DFT results

Within LAK, H interstitial in a TiN(001)/monoclinic HfO₂(010)/TiN(001) stack containing 3.7 additional O per nm² (2.2 Å from the electrode's outer plane at interface 1, 9.4×10¹³ per cm²) (remark: one site in one model; not checked against measurements) is found to have an E^f at E_F of the metal electrode, vs. H₂ molecules of 0.16 eV.